First-principles data

Q: What does r2SCAN+SOC give for ScZrP2 (R-3m)?
A: The D(E) averaged from about 0.2 eV below to about 0.2 eV above EF is 0.373 states/eV per atom and the average electron speed at the Fermi level is 6.439 10⁵ m/s.